compound	symmetry	case	functional	remark	result
cubic diindium trioxide	-	Hf-vacancy pair (Hf_In–V_In), charge -1, spin 1/2, on the In site with 6 O at a mean 2.18 Å and the In site with 6 O at a mean 2.19 Å, about C1 symmetry, nucleus: Hf with 6 O at 1.97 to 2.24 Å, part of the defect, 5.39 Å from the atom with the most spin	DD-PBE0 on HSE06 geometries	this charge is never the stable one; the isotropic part lacks core polarization	isotropic ¹⁷⁷Hf hyperfine coupling a -0.03 MHz; axial ¹⁷⁷Hf hyperfine coupling b (A∥ = a + 2b) 0.02 MHz
β-trisilicon tetranitride	-	Rh interstitial defect (Rh_i), charge 0, spin 1/2, about C1 symmetry, nucleus: Si with 4 N at 1.74 to 1.76 Å, 2.52 Å from the atom with the most spin	HSE06	the isotropic part lacks core polarization	isotropic ²⁹Si hyperfine coupling a 5.37 MHz; axial ²⁹Si hyperfine coupling b (A∥ = a + 2b) 0.30 MHz
4H-carborundum	P6_3mc	pair made of a Sc dopant on a Si site and a vanadium dopant on a Si site, 4H polytype, charge +1, spin 1/2, on the quasi-cubic site of Si and the quasi-cubic site of Si, about C1 symmetry, nucleus: Si with 4 C at 1.86 to 1.88 Å, 1.86 Å from the atom with the most spin	HSE06	the isotropic part lacks core polarization	principal ²⁹Si hyperfine value (smallest in size) 28.0 MHz; principal ²⁹Si hyperfine value (middle in size) 29.7 MHz; principal ²⁹Si hyperfine value (largest in size) 31.3 MHz
amino-functionalized (001) facet of monoclinic-phase HfO2, carrying 3.8 NH2 bridges and 3.8 OH bridges per nm²	-	W atom (in F5W; bonded to 5 F, and to N and O of the surface) of reacted WF6 (split into F5H2NW (with NH2 from the slab, on Hf and O) and F (on Hf)), adsorbate coverage of 0.95 per nm²	r2SCAN ΔSCF on r2SCAN+rVV10 geometries	not checked against measurements; the surface is metastable, as it has a lower form; other products may be lower; less sure, as electrons probably drifted into a level that the hole pulls down; less sure for a transition metal in a compound	core-level W 4f7/2 binding-energy shift (relative to W bonded to 6 F in gaseous WF6) -4.53 eV; final-state (screening) part of the W 4f7/2 shift (relative to W bonded to 6 F in gaseous WF6) -2.09 eV
the second transition state in the aqueous oxidation of the Si-Ge bond of SiH3-GeH3 (a cluster model of SiGe) by H2O2 with F⁻	-	3 further explicit waters, etchant at 1 mol/L, its parts already together, multistep oxidation; at this point: Ge-O forms, Si-Ge breaks, O-O breaks and H transfer	ωB97M-V/SMD//B3LYP-D4	-	Si-Ge Wiberg bond order (bond to the leaving group) 0.71; intrinsic atomic orbital charge on the central Si 0.68 e; intrinsic atomic orbital charge on the leaving Ge 0.15 e
Hf0.5Zr0.5O2 (polar orthorhombic, No. 29) doped with Ta on 12.5% of cation sites and N on 6.25% of anion sites	-	stress-free boundary conditions, one quasirandom Hf14Zr14Ta4O60N4 simulation cell, whole-cell polarization switching that swaps polar and spacer layers	r2SCAN+rVV10	not checked against measurements	energy of the reversed state relative to the start, with the dopants left in place 40.1 meV per formula unit; spontaneous polarization (half the charge switched along c) 56.1 μC/cm²
α-aluminum(III) oxide	-	F-Ge pair (F_O–Ge_Al), charge -1, spin 1/2, about C1 symmetry, nucleus: O with 3 Al at 1.77 to 1.87 Å, 2.72 Å from the atom with the most spin	DD-PBE0 on HSE06 geometries	this charge is never the stable one	isotropic ¹⁷O hyperfine coupling a -41.5 MHz; axial ¹⁷O hyperfine coupling b (A∥ = a + 2b) -5.15 MHz; quadrupole coupling eQVzz/h of ¹⁷O 3.50 MHz; net spin on the atom (in its Voronoi cell) 0.046 electrons
an O vacancy with added 2 H near the interface of monoclinic HfO2(001) on amorphous SiO2	-	0.7 Å into the monoclinic HfO2 from interface 1	TASK	one site in one model; the same calculation in HSE06 missed its lab check	transition level above valence band of monoclinic HfO2 (+2/0) 3.14 eV; transition level above valence band of monoclinic HfO2 (0/-1) 4.78 eV; transition level above valence band of monoclinic HfO2 (-1/-2) 5.16 eV
a-In–Ga–Zn–O with cation ratio In:Ga:Zn = 3:1:1	-	O atom (neighbours Ga at 1.92 Å (which has 5 O), In at 2.08 Å (4 O), Zn at 2.09 Å (5 O), In at 2.22 Å (6 O)), defect-free, melt-quenched sample 8	HSE06 ΔSCF on r2SCAN geometries	not checked against measurements; a learned potential made the glass	core-level O 1s binding-energy shift (relative to its element's mean in the defect-free film) 0.64 eV
ordered Hf0.5Zr0.5O2	Pc	La-Sc pair (La_Zr–Sc_Hf), polar orthorhombic phase, Hf and Zr in alternate (001) planes, charge -1, spin 1/2, about C1 symmetry, nucleus: Sc with 7 O at 2.03 to 2.40 Å, part of the defect, 2.09 Å from the atom with the most spin	PBEsol on HSE06 geometries	transition-metal guests' couplings missed their lab check; this charge is never the stable one	isotropic ⁴⁵Sc hyperfine coupling a -9.74 MHz; axial ⁴⁵Sc hyperfine coupling b (A∥ = a + 2b) 0.91 MHz
gallium dangling bond back-bonded to three arsenic atoms near the interface of Al2O3 with the (110) surface of In0.5Ga0.5As	-	1.2 Å into the In0.5Ga0.5As from interface 1, the upper (110) face of In0.5Ga0.5As against Al2O3, total charge +1, reaction: Ga-H + H on an anion → bare Ga + H2	HISS + transition-state theory with a kT/h prefactor	one path at one site in one model; an end point may not be fully relaxed; not checked against measurements	log10 of the zero-point-corrected forward rate per second (at 125 °C) -3.9; log10 of the zero-point-corrected forward rate per second (at 400 °C) 3.2
magnesium monoxide	-	Ga-Li pair (Ga_Mg–Li_Mg), charge -1, spin 1/2, about C2v symmetry, nucleus: O with 5 Mg at 2.02 to 2.10 Å, 2.34 Å from the atom with the most spin, mean of 2 alike	r2SCAN on HSE06 geometries	this charge is never the stable one	quadrupole coupling eQVzz/h of ¹⁷O -0.34 MHz; net spin on the atom (in its Voronoi cell) 0.082 electrons
amorphous In-Ga oxide (In:Ga = 2:1)	-	Ga atom (neighbours O at 1.82, 1.87, 1.95, 2.02 and 2.13 Å; nearest metal In at 3.03 Å), defect-free, quenched sample 8	LAK ΔSCF on r2SCAN geometries	not checked against measurements; a learned potential made the glass	core-level Ga 2p binding-energy shift (relative to its element's mean in the defect-free film) -0.14 eV
CO/RhSi(011) (MnP-type, b < a < c setting, Si-terminated) with 6.3 Cl/nm² preadsorbed	-	slab cell with a surface area of 1.58 nm²	RPBE//rev-vdW-DF2	the same calculation in rev-vdW-DF2 missed its lab check on clean surfaces	adsorption energy (negative if bound) -0.83 eV; change in adsorption energy from the clean surface (positive if weaker) -0.03 eV
cubic ruthenium monoaluminide	Pm-3m	atomic N_ads on the (110) face, step-site N bonded to 1 edge plus 1 terrace Ru neighbors, non-reconstructed (5 4 -1) slab, steps ∥ [1-11], 10.9 Å terraces, 10.3 Å of step per adsorbate	PBEsol	not checked against measurements; on a coarse k-mesh; may be a saddle	energy above its best site at the step (the lower of its 2 distinct values) 0.28 eV; energy above its best site at the step (the higher of its 2 distinct values) 0.50 eV
a-In–Ga–Zn–O with cation ratio In:Ga:Zn = 2:3:1	-	O atom (bonded to 2 Ga and 2 Zn; 3.75 Å from the defect) at interstitial H (charge +1; as a hydroxyl; nearest metals Zn at 2.3 Å, Ga at 2.6 Å, In at 2.6 Å, In at 2.7 Å and Ga at 2.9 Å)	r2SCAN	not checked against measurements; a learned potential made the glass; without the cell's charged background, about 0.2 eV higher per unit of positive charge; with the core hole its sign may differ	initial-state O 1s binding-energy shift (relative to its element's mean in the defect-free film) 0.56 eV; initial-state O 1s binding-energy shift (relative to the same atom without the defect) 0.30 eV
gallium zinc oxide (amorphous, 5 Ga per 1 Zn)	-	Ga atom (bonded to 4 O; 2.90 Å from the defect) at an O vacancy holding one H (charge -1; as H on metal; the missing O was bonded to 2 Ga and 1 Zn; nearest metals Ga at 1.6 Å, Ga at 1.6 Å, Zn at 2.3 Å, Ga at 2.9 Å and Ga at 3.1 Å)	r2SCAN	not checked against measurements; a learned potential made the glass; metals trap two of the electrons; without the cell's charged background, about 0.2 eV higher per unit of positive charge; with the core hole its sign may differ	initial-state Ga 1s binding-energy shift (relative to its element's mean in the defect-free film) 0.33 eV; initial-state Ga 1s binding-energy shift (relative to the same atom without the defect) 0.06 eV
sphalerite-type ZnS(110), clean surface	-	etch step *SH + *SH → *S + H2S(g) (H2S forming from SH and a neighbouring SH; once the site has reacted with 2 HF), 1.22 nm² slab cell	HSE06-D3(BJ)//r2SCAN+rVV10	not checked against measurements; a higher saddle may lie on the way; a lower path may exist; the initial surface may have a lower form; the saddle covers only a later part of the step; the saddle may be that of another motion	activation barrier (from the start of the path) 1.48 eV
aqueous conversion of [Ce(SO3)(H2O)7]⁺ (capped square antiprismatic, doublet, ligand bound by 2 O) to [Ce(SO3)(H2O)6]⁺ (dodecahedral, doublet, ligand bound by 2 O)	-	balanced by liquid water; ligand, in any protonation state: sulfite	ωB97M-V/SMD//B3LYP-D4 with no outer waters	not checked against measurements	standard Gibbs energy change at 25 °C 0.9 kJ/mol
gaseous c-C5F10	-	name: decafluorocyclopentane	binary-encounter-Bethe (BEB) theory on G0W0 levels//ωB97X-D3(BJ)	not checked against measurements	total electron-impact ionization cross section at 200 eV 16.9 Å²; total electron-impact ionization cross section at 500 eV 11.4 Å²; total electron-impact ionization cross section at 1000 eV 7.29 Å²
indium gallium oxide (amorphous, 1 In per 2 Ga)	-	O atom (bonded to 3 Ga; 2.46 Å from the defect) at an O vacancy (charge +2; the missing O was bonded to 3 Ga; nearest metals Ga at 1.9 Å, Ga at 2.2 Å, Ga at 2.6 Å, In at 2.8 Å and Ga at 3.1 Å)	r2SCAN	such values missed their lab check; a learned potential made the glass; includes a lasting rearrangement of the glass	quadrupole coupling C_Q of ¹⁷O 6.28 MHz; field-gradient asymmetry η 0.59
first transition state (TS1) along the pathway by which H3PO4 breaks the Cd–Te bond of Cd(OH)(H2O)2-TeH (a cluster representing CdTe) in water	-	3 further explicit waters, etchant at 1 mol/L, a path on which the metal first binds the new group; at this point: Cd-O forms	B3LYP-D4/C-PCM	-	Cd-Te distance (bond to the leaving group) 2.792 Å; magnitude of the imaginary frequency 47 cm-1; Cd-O distance (forming bond) 2.666 Å; angle between the forming bond and the bond to the leaving group 166 degrees
O vacancy near the interface of amorphous HfO2 on monolayer WSe2	-	6.3 Å into the amorphous HfO2 from interface 1, total charge 0, reaction: among the atoms of the O vacancy + H2, a step that breaks Hf-O, Hf-O, Hf-O and Hf-H and forms Hf-H and Hf-O	r2SCAN+rVV10	one path at one site in one model; a more direct path may be much lower; the H2 is bound to the site; a doubtful saddle; no saddle lies above both ends; more than one step, with one saddle converged; not checked against measurements	energy of the transition state relative to the neutral site alone and H2 in the gas 0.23 eV
monoclinic ZrO2 (P21/c) alloyed with Y and Mo at 6.25% and 3.12% of the metal sites, respectively	-	stress-free, Zr29Y2MoO64 SQS supercell, one configuration	r2SCAN+rVV10	not checked against measurements	mean optical permittivity 4.96